First-principles data

| Compound | Case | Functional | Remark | Initial-state O 1s core-level shift (CLS) from the mean O binding energy in the defect-free film [eV] | Initial-state O 1s core-level binding energy shift relative to the same atom in the defect-free structure [eV] |
|---|---|---|---|---|---|
| a-In–Ga–Zn–O with cation ratio In:Ga:Zn = 4:2:3 | O atom (of a hydroxyl; neighbours In at 2.24 Å (which has 5 O), In at 2.26 Å (6 O), In at 2.32 Å (6 O); H at 0.984 Å; 0.98 Å from the defect) at interstitial H (charge -1; as a hydroxyl; nearest metals In at 2.3 Å, Zn at 2.5 Å, In at 2.6 Å, Zn at 2.8 Å and In at 2.9 Å) | r²SCAN | not checked against measurements; a learned potential made the glass; metals trap two of the electrons, and in HSE06 such forms are almost never as stable as charge +1; includes a lasting rearrangement of the glass; without the cell's charged background, about 0.2 eV higher per unit of positive charge; with the core hole its sign may differ | 0.67 | 1.13 |
| a-InZnO (In:Zn = 1:1) | O atom (bonded to 2 In and 2 Zn; 3.31 Å from the defect) at an O vacancy holding one H (charge +1; as H on metal; the missing O was bonded to 2 In and 1 Zn; nearest metals Zn at 1.9 Å, In at 1.9 Å, In at 2.1 Å, Zn at 3.4 Å and Zn at 3.5 Å) | r²SCAN | not checked against measurements; a learned potential made the glass; without the cell's charged background, about 0.2 eV higher per unit of positive charge; with the core hole its sign may differ | -0.08 | 0.07 |